Simulation summary

clean GaN(10-10) surface after uptake of 18.3 H atoms/nm², reaction 1/2 H2(g) → H(surface), 0.99 nm² surface cell
functional: RPA@PBEsol//r2SCAN+rVV10
remark: not checked against measurements; a rebuilt layer, which a real surface needn't reach
cumulative average reaction energy up to this coverage, starting from zero: -0.48 eV

CH2OH(a) → CH2(a) + OH(a) on the rhodium (100) surface
functional: RPBE//rev-vdW-DF2
remark: not checked against measurements
energy change of the surface reaction, each species adsorbed on its own: -0.37 eV

bare NiSi(010), in the setting Pnma, whose b is the shortest axis, Ru atom (bonded to H and 6 C, and to 2 Si and Ni of the surface) of intact adsorbed RuCp2, coverage 0.89 per nm²
functional: r2SCAN on r2SCAN+rVV10 geometries
remark: the thin slab distorts; the surface is metastable, as it has a lower form; partly dissociated, with a bond stretched by over 18%
net Bader charge of the ruthenium atom in the ground state: 0.00 e
Ru Bader charge (core-hole state, incl. hole charge): -0.27 e
Bader electrons gained by the adsorbate upon core-hole creation (overestimates the charge transfer): 1.08

monoclinic zirconia, Cl_O–Si_Zr complex, charge +1, on the O site with 3 Zr at 2.05 to 2.16 Å, atom: Cl with 1 Si at 2.32 Å, 2 Zr at 2.52 to 2.54 Å and 7 O at 2.71 to 2.96 Å, part of the defect
functional: HSE06 ΔSCF on r2SCAN geometries
remark: such values missed their lab check, which had only other elements
ΔEB(Cl 2p) relative to Cl_O (q = +1): -0.31 eV

aluminum nitride, Ca_Al–Si_Al complex, lowest-energy configuration for each charge state
functional: DFT (r2SCAN)
remark: the spin is unsure; the pair may not be bound; one charge would lose its carrier to a band; not checked against measurements
double donor level (2+/+) above Ev: -0.37 eV
pressure coefficient of ε(+2/+1) − EV: -5 meV/GPa
∂(E_CBM − ε(+2/+1))/∂P: 47 meV/GPa

clean tetragonal W2N(001) with the β-Mo2N structure, ordered monolayer of the thiol C8H18S (R-SH → RS* + ½ H2, R = octyl), 3.64 × 10¹⁴ molecules/cm², 2 per cell
functional: optB88-vdW on rev-vdW-DF2 geometries
remark: this kind of calculation missed its lab check; such changes were mostly too negative; noisy by about 0.05 eV
work function shift ΔΦ on coating: -0.83 eV

hydroxylated α-Al2O3(0001) (15.3 bridging OH/nm²), O atom (bonded to C and Al; accepting an H bond from O; one of 3 alike) of intact adsorbed Al(OiPr)3, surface coverage 0.73 nm⁻²
functional: PBEsol ΔSCF on r2SCAN+rVV10 geometries
remark: its lab check passed, but had no case like this
BE(O 1s) relative to E_vac of the surface prior to adsorption (single-line experimental calibration): 535.70 eV
binding energy offset of the oxygen 1s photoemission peak from the substrate's own peak: 1.36 eV

SiH2I adsorbed on Ni-terminated δ-Ni2Si(100) (axes b < a < c) precovered with 5.7 CO per nm², surface cell area 1.05 nm²
functional: optB88-vdW//rev-vdW-DF2
remark: the same calculation in rev-vdW-DF2 missed its lab check on clean surfaces; the layer rearranges into a higher form than its reference, and a lower one may exist
reaction energy to form it from the gases SiH4, HI and H2: -2.26 eV

uncovered Pd(111) surface, reaction CoCp(CO)2 → Co(C5H5)(CO)* + CO* (dissociative adsorption), 1.05 nm² surface cell
functional: r2SCAN+rVV10
remark: this method missed its lab check on barriers; r2SCAN+rVV10's magnetism here may be an artefact
activation barrier relative to the adsorbed state: 0.29 eV
ΔETS with reactants at infinite separation as reference: -2.58 eV
activation energy of the reverse reaction: 0.78 eV

tungsten trioxide (space group #14), point defect Ru_i
functional: r2SCAN with HSE06 band edges
remark: a lower state may be missing; less sure for a partly filled d or f shell; a charge may not be stable; the host's gap is unsure
transition level (4+/3+) above Ev: 2.17 eV
transition level (4+/3+) below Ec: 0.93 eV
triple donor level (3+/2+) above Ev: 2.38 eV
triple donor level (3+/2+) below Ec: 0.72 eV

RuOF4(ads) → RuOF3(ads) + F(ads) on Ru(0001) at a CH3 precoverage of 5.9 nm⁻², surface cell area 1.02 nm²
functional: harmonic transition-state theory on rev-vdW-DF2
remark: this method missed its lab check on clean surfaces' barriers; the saddle has no imaginary mode on a rigid slab; any barrier to entering the layer is left out; may be too fast, as any rise to the separated fragments isn't counted
log10 γ (reaction probability per gas-phase collision with the surface, no blocking by the layer, 300 °C): 0.0

Mo(100) slab, initially bare, with H surface coverage of 15.2 atoms per square nanometre, reaction H(g) → H(surface), 0.79 nm² surface cell
functional: RPBE//r2SCAN+rVV10
remark: r2SCAN+rVV10 missed its lab check; r2SCAN+rVV10's magnetism here may be an artefact
cumulative average reaction energy up to this coverage, starting from zero: -2.76 eV

a-InGaO (In:Ga = 1:2), 24 In atoms, sample 3, generated by quenching, no defect introduced
functional: DFT (r2SCAN)
remark: not checked against measurements; a learned potential made the glass
In 1s XPS binding energy shift from the all-In average (initial-state approximation, mean of the 9 sites coordinated to 5 O): 0.05 eV
In 1s XPS binding energy shift from the all-In average (initial-state approximation, mean of the 14 sites coordinated to 6 O): -0.03 eV

amorphous In-Zn oxide (In:Zn = 1:2), O atom (bonded to 3 In and 1 Zn; 2.86 Å from the defect) at interstitial H (charge +1; as a hydroxyl; nearest metals Zn at 2.3 Å, Zn at 2.4 Å, Zn at 2.6 Å, Zn at 2.6 Å and Zn at 2.6 Å)
functional: DFT (r2SCAN)
remark: such values missed their lab check; a learned potential made the glass; the sign means little, as η is near 1
C_Q (e²qQ/h) of ¹⁷O: -2.28 MHz
quadrupole asymmetry parameter η: 0.93

a-InGaZnO4 with 6.9 surface OH sites per nm², band of the bend of OH bonded to Ga (one mode per cell) at the reacting site after the step O-SiH3* + H2O → O-SiH2(OH)* + H2 (earlier: SiH3(NiPr2) binds at O-H and loses NiPr2 as HNiPr2), cell area 1.2 nm²
functional: DFT (PBEsol)
remark: not checked against measurements; one small patch, and a learned potential made the glass; the product may have lower forms; rough, from few k-points
IR band intensity per simulation cell (sum over both field directions parallel to the surface): 120 km/mol

V_Si near the interface in SiO2/4H-SiC model 3, with SiO2 on both polar faces, Si face ((0001)) of 4H-SiC in contact with SiO2, interface 1, 0.6 Å in on the 4H-SiC side, 3 C + 1 O neighbours bonded
functional: DFT (r2SCAN)
remark: one site in one model; includes a wider rearrangement of the stack; the same calculation in HSE06 missed its lab check
effective correlation energy U_eff at charge state -2: 1.03 eV
effective correlation energy U_eff at charge state -3: 0.53 eV

polar orthorhombic (Pca21) ZrO2 with uncompensated vacancies on 1.56% of the O sites, (111) film at +2% biaxial strain, Zr32O63 cell, uniform polarization reversal with oxygen crossing the cation planes, through Pbcm
functional: DFT (r2SCAN)
remark: the same calculation in r2SCAN+rVV10 missed its lab check; real films switch at far lower fields
homogeneous-switching coercive field from the path's steepest slope, forward: 14.9 MV/cm
backward intrinsic coercive field (maximum-slope estimate from the switching path): 15.0 MV/cm

quartz (silica) (space group #154), C_Si–F_O complex, spin-polarized, total moment 0 μB at charge state +1 and 1 μB at charge state 0, not the lowest-energy structure but a metastable one at charge state +1
functional: DD-r2SCAN
remark: it has rearranged away from the named sites; other motions may carry the capture; such barriers missed their lab check, and real ones can be far lower
Marcus barrier height for electron trapping at the defect with charge +1: 0.25 eV

ruthenium aluminide (space group #221), Ar on Ru's site near Ru on Al's site
functional: r2SCAN + defect scattering theory
remark: not checked against measurements; it's magnetic in only some functionals
dρ_0/dc (c → 0): 17.0 μΩ cm per at.%

pristine copper (111) substrate, N atom (bonded to H and 2 C, and to Cu of the surface) of intact adsorbed HNEt2, surface coverage 1.14 nm⁻²
functional: r2SCAN ΔSCF on r2SCAN+rVV10 geometries
remark: not checked against measurements
core-level N 1s binding-energy shift (relative to N bonded to H and 2 C in gaseous HNEt2, after adding the adsorbate-free surface's work function): -0.05 eV
initial-state part of the N 1s shift (relative to N bonded to H and 2 C in gaseous HNEt2, after adding the adsorbate-free surface's work function): 2.66 eV
final-state (screening) part of the N 1s shift (relative to N bonded to H and 2 C in gaseous HNEt2, after adding the adsorbate-free surface's work function): -2.71 eV

vapor-phase ligand metathesis of PtF6 with BCl3 giving PtClF5 and BCl2F
functional: ωB97M-V//ωB97X-D3(BJ)
remark: not checked against measurements; strong spin-orbit coupling is left out
enthalpy of the activated complex at 298 K relative to the separated-reactant asymptote (triplet route, elementary step 1 of 2): -103.1 kJ mol⁻¹

amorphous In-Ga-Zn oxide (In:Ga:Zn = 2:1:2), H atom (neighbours In at 1.85 Å (which has 4 O), In at 2.00 Å (5 O); nearest O at 2.48 and 2.65 Å) at an O vacancy holding two H (charge 0; as two H on metals; the missing O was bonded to 1 In, 1 Ga and 1 Zn; nearest metals Ga at 1.7 Å, Zn at 2.1 Å, In at 2.2 Å, Zn at 3.4 Å and Ga at 3.5 Å)
functional: DFT (r2SCAN)
remark: such values missed their lab check, which had only other elements; a learned potential made the glass
²H quadrupolar coupling constant (C_Q): 0.060 MHz
quadrupole asymmetry parameter η: 0.14

hexagonal lanthanum oxide, F_O–Zr_La complex, charge +1, spin 1/2, on the O site with 6 La at a mean 2.73 Å, about C1 symmetry, nucleus: F with 5 La at 2.62 to 2.92 Å and 2 O at 2.95 to 3.00 Å, part of the defect, 3.32 Å from the atom with the most spin
functional: PBEsol on HSE06 geometries
site spin magnetisation (Voronoi-cell integration): 0.004 electrons

isolated Al adatom at an Zn-alloyed A-type step edge on Al(111) (Zn in alternate edge sites)
functional: transition-state theory on PBEsol with r2SCAN+rVV10's prefactor
remark: the same calculation in r2SCAN+rVV10 missed its lab check on barriers; the adatom is metastable, as it's lower once it enters or rearranges the surface; the added element's arrangement is assumed; only a scale, as the barrier is under 3 kT
rate constant k(25 °C) per path for terrace hops: 9.3e+11 s⁻¹
rate constant k(100 °C) per path for terrace hops: 1.2e+12 s⁻¹
rate constant k(250 °C) per path for terrace hops: 1.5e+12 s⁻¹
rate constant k(400 °C) per path for terrace hops: 1.7e+12 s⁻¹